Within r²SCAN, monoclinic Na2HfO3 (C2/m, monoclinic) is found to have a D_calc of 6.17 g/cc and an E_coh per atom of 5.69 eV per atom.
HgMnF6 (R-3) was studied in r2SCAN+U, where its D_calc equals 5.78 g/cc and its energy relative to competing phases equals -85 meV atom⁻¹.
hexagonal BaCuP (P63/mmc, hexagonal) was studied in r²SCAN, where its D_calc equals 5.50 g/cc, its energy relative to competing phases equals -59 meV atom⁻¹, its E_coh per atom equals 3.99 eV per atom and its density of states at the Fermi level equals 0.11 per eV per atom.
Within r²SCAN, rhombohedral LiNi2Al4 (R-3m, rhombohedral) is found to have a D_calc of 4.08 g/cc, an energy relative to competing phases of 25 meV atom⁻¹, an E_coh per atom of 4.10 eV per atom and a density of states at the Fermi level of 0.34 per eV per atom.
PtBeSi (Pnma) was studied in r²SCAN, where its D_calc equals 10.19 g/cc, its E_coh per atom equals 5.15 eV per atom and its density of states at the Fermi level equals 0.259 per eV per atom.
TiAl2Ge (I4/mmm) was studied in r²SCAN, where its D_calc equals 4.67 g/cc, its energy relative to competing phases equals 25 meV atom⁻¹, its E_coh per atom equals 4.32 eV per atom and its density of states at the Fermi level equals 0.44 per eV per atom.
rhombohedral K3SbO3 (R3m, rhombohedral) was studied in r2SCAN+rVV10, where its D_calc equals 3.40 g/cc, its energy relative to competing phases equals 158 meV atom⁻¹ and its E_coh per atom equals 3.57 eV per atom.
In the lab, Ga(NH3)I3 (phase not stated) shows a density of 3.635 g/cm³ (powder, 298 K). rhombohedral Ga(NH3)I3 (R3, rhombohedral) was studied in r2SCAN+D4, where its D_calc equals 3.52 g/cc and its energy relative to competing phases equals -22 meV atom⁻¹.
Within r2SCAN+rVV10, TlAg5CdSe4 (Cm) is found to have a D_calc of 7.69 g/cc, an energy relative to competing phases of 49 meV atom⁻¹ and an E_coh per atom of 2.99 eV per atom.
Within r2SCAN+rVV10, SnP2S6 (C2) is found to have a D_calc of 2.74 g/cc, an energy relative to competing phases of 30 meV atom⁻¹ and an E_coh per atom of 3.57 eV per atom.
tetragonal PtZn3P2 (P-4m2, tetragonal) was studied in r²SCAN, where its D_calc equals 7.87 g/cc, its E_coh per atom equals 2.93 eV per atom and its density of states at the Fermi level equals 0.105 per eV per atom.
orthorhombic Sr(SCN)2 (Immm, orthorhombic) was studied in r²SCAN, where its D_calc equals 2.32 g/cc and its E_coh per atom equals 5.16 eV per atom.